DFT results

Compound	Symmetry	Case	Functional	Result
Li3F2Cl	P-3m1, #164	-	DFT (PBEsol)	calculated minimum direct band gap 4.495 eV
TaVCSe2	P3m1	on the lattice of TaNbCSe2	r²SCAN+D3(BJ)	mean nearest-neighbor separation 2.343 angstrom; mean bond length between the V site and its 3 nearest neighbours 2.176 angstrom